Calculated properties

[PET-MAD (a learned potential, unrelaxed)] In for Si in plane 4 (site 4, with 4 Si as neighbours) at a contact of amorphous Ti0.50Si0.50 on Si, sample 2: segregation energy from the bulk = -0.3 eV
[HSE06 with spin–orbit coupling] Al impurity occupying Si site 5 in the amorphous Ti0.50Si0.50 contact film on Si (sample 6, neighbouring atoms: 6 Ti and 2 Si): segregation energy from the bulk = -0.618 eV, shift of the electron barrier = 0.0408 eV
[r2SCAN (VASP, relaxed)] P substituting for Si in atomic plane 2 of the interface between amorphous Ti0.50(Si,Ge)0.50 and Si0.5Ge0.5 (site 2, coordinated by 2 Ge and 2 Si, sample 3): segregation energy from the bulk = -0.791 eV, shift of the electron barrier = -0.101 eV, volume added by the dopant = 4.72 Å³
[PET-MAD (a learned potential, unrelaxed)] C dopant in a void of the amorphous Ti0.33Si0.67 contact layer on Si (sample 4, site 1, no neighboring atoms): segregation energy from the bulk = 2.28 eV
[r2SCAN (VASP, relaxed)] Ga for Si in plane 3 (site 1, with 2 Ge and 2 Si as neighbours) at a contact of amorphous Ni0.50(Si,Ge)0.50 on Si0.5Ge0.5, sample 1: segregation energy from the bulk = -0.201 eV, shift of the electron barrier = 0.438 eV, volume added by the dopant = 0.723 Å³
[r2SCAN (VASP, relaxed)] substitutional B on Ge site 7 (1 Ti, 2 Ge and 1 Si neighbors) in plane 2 of the amorphous Ti0.50(Si,Ge)0.50/Si0.5Ge0.5 contact (wide sample 9): segregation energy from the bulk = 0.74 eV, shift of the electron barrier = 0.0656 eV, volume added by the dopant = -7.95 Å³
[PET-MAD (a learned potential, unrelaxed)] Sn_Si in layer 1 of the a-Ti0.50(Si,Ge)0.50/Si0.5Ge0.5 contact (wide sample 9, site 2, coordination: 1 Ti, 1 Ge, 3 Si): segregation energy from the bulk = -0.42 eV
[HSE06 with spin–orbit coupling] substitutional B on Si site 1 of plane 3, with 4 Si nearest neighbors, in sample 1 of an amorphous Ni0.50Si0.50 contact to Si: segregation energy from the bulk = -0.566 eV, shift of the electron barrier = 0.467 eV
[r2SCAN (our DFT code, unrelaxed)] Ga for Si in plane 3 (site 2, with 2 Ge and 2 Si as neighbours) at a contact of amorphous Ti0.50(Si,Ge)0.50 on Si0.5Ge0.5, sample 12: segregation energy from the bulk = -0.0698 eV, shift of the electron barrier = 0.587 eV
[HSE06 with spin–orbit coupling] Se impurity occupying Si site 1 in the amorphous Ti0.50Si0.50 contact film on Si (sample 13, neighbouring atoms: 3 Ti and 3 Si): segregation energy from the bulk = -2.55 eV, shift of the electron barrier = -0.0737 eV
[PET-MAD (a learned potential, unrelaxed)] S for Si in plane 1 (site 2, with 1 Ti, 1 Ge and 3 Si as neighbours) at a contact of amorphous Ti0.50(Si,Ge)0.50 on Si0.5Ge0.5, sample 19: segregation energy from the bulk = -0.636 eV
[r2SCAN (VASP, unrelaxed)] As_Si at the a-Ti0.50Si0.50/Si contact (sample 11, plane 2, site 1, neighbours: 1 Ti, 4 Si): segregation energy from the bulk = -0.375 eV, shift of the electron barrier = -0.117 eV
[HSE06 with spin–orbit coupling] Sb for Si in plane 4 (site 2, with 4 Si as neighbours) at a contact of amorphous Pt0.50Si0.50 on Si, sample 1: segregation energy from the bulk = -0.739 eV, shift of the electron barrier = -1.21 eV
[r2SCAN (our DFT code, unrelaxed)] substitutional Ga on Si site 1 of plane 3, with 4 Si nearest neighbors, in sample 3 of an amorphous Co0.50Si0.50 contact to Si: segregation energy from the bulk = -0.214 eV, shift of the electron barrier = 0.449 eV
[HSE06 with spin–orbit coupling] substitutional As on Si site 3 of plane 2, with 4 Si nearest neighbors, in sample 4 of an amorphous Ni0.50Si0.50 contact to Si: segregation energy from the bulk = -1.01 eV, shift of the electron barrier = -0.534 eV
[HSE06 with spin–orbit coupling] Se impurity occupying Si site 3 in layer 3 of an amorphous Ti0.50(Si,Ge)0.50 contact to Si0.5Ge0.5 (1 Ge and 3 Si neighbors, wide sample 3): segregation energy from the bulk = -1.44 eV, shift of the electron barrier = -0.303 eV
[HSE06 with spin–orbit coupling] P impurity occupying Si site 4 in the amorphous Ti0.50Si0.50 contact film on Si (sample 14, neighbouring atoms: 5 Ti and 3 Si): segregation energy from the bulk = -0.983 eV, shift of the electron barrier = 0.013 eV
[HSE06 with spin–orbit coupling] Sb in a void of the film (site 2, with 4 Zr and 5 Si as neighbours) at a contact of amorphous Zr0.50Si0.50 on Si, sample 2: segregation energy from the bulk = -1.25 eV, shift of the electron barrier = 0.0502 eV
[PET-MAD (a learned potential, unrelaxed)] B for Ge in the film (site 6, with 7 Ti and 1 Ge as neighbours) at a contact of amorphous Ti0.50Ge0.50 on Ge, sample 1: segregation energy from the bulk = -0.415 eV
[HSE06 with spin–orbit coupling] Sn for Si in plane 1 (site 2, with 3 Ti and 3 Si as neighbours) at a contact of amorphous Ti0.50Si0.50 on Si, sample 23: segregation energy from the bulk = -0.124 eV, shift of the electron barrier = 0.083 eV
[r2SCAN (VASP, relaxed, spin orbit: False)] Sb impurity occupying Si site 1 in the amorphous Ti0.33Si0.67 contact film on Si (sample 2, neighbouring atoms: 2 Ti and 3 Si): segregation energy from the bulk = -1.18 eV, shift of the electron barrier = -0.148 eV, volume added by the dopant = 14.4 Å³
[r2SCAN (VASP, relaxed, spin orbit: False)] In-on-Ge defect in atomic layer 2 (site 3, next to 2 Ge and 2 Si atoms) of the Si0.5Ge0.5/amorphous Ti0.50(Si,Ge)0.50 junction, sample 1: segregation energy from the bulk = -0.857 eV, shift of the electron barrier = 0.285 eV, volume added by the dopant = 4.39 Å³
[r2SCAN (VASP, relaxed, force limit: 0.015, k points: 4, spin orbit: False)] Sb substituting for Si in atomic plane 5 of the interface between amorphous Ti0.33(Si,Ge)0.67 and Si0.5Ge0.5 (site 1, coordinated by 1 Ge and 3 Si, sample 4): segregation energy from the bulk = -0.152 eV, shift of the electron barrier = -0.799 eV, volume added by the dopant = 8.74 Å³
[PET-MAD (a learned potential, unrelaxed)] substitutional Se on Si site 1 of plane 3, with 4 Si nearest neighbors, in sample 3 of an amorphous Ni0.50Si0.50 contact to Si: segregation energy from the bulk = -0.4 eV